DFT results

When the band of the Hf-Cl stretch of Cl bonded to Hf (mixed with the skeletal bend at Ge bonded to four O; the lower in wavenumber of 2 such; one mode per cell) at the reacting site after the step Ge-O-H* + HfCl4 → Ge-O-HfCl3* + HCl (earlier: GeCl4 binds at O-H and loses Cl as HCl, then H2O replaces the grafted group's Cl with OH, releasing HCl (three times)) on Q³ α-cristobalite SiO₂(101) surface (4.9 SiOH nm⁻²) (cell area 1.6 nm²) is calculated with r2SCAN+rVV10 (remark: the product may have lower forms), the average length of the stretching bonds is 2.420 Å and the Cartesian spring constant between the bonded atoms along the internuclear axis is 8.5 eV/Å². We ran r2SCAN+rVV10 on the band of the Al-C stretch of CH3 bonded to Al and Ru (mixed with the symmetric Ru-O stretch of O bonded to Al and three Ru; Al-C stretch of CH3 bonded to Al; the lower in wavenumber of 2 such; one mode per cell) at the reacting site after the step AlMe3 → AlMe2* + Me* on Ru(0001) covered by a quarter monolayer of hcp-hollow O in a (2×2) structure (cell area 1.0 nm²) (remark: the product may have lower forms) and found that its average length of the stretching bonds is 1.989 Å, its Cartesian spring constant between the bonded atoms along the internuclear axis is 8.8 eV/Å² and its contrib. of named motion to band is 28 %.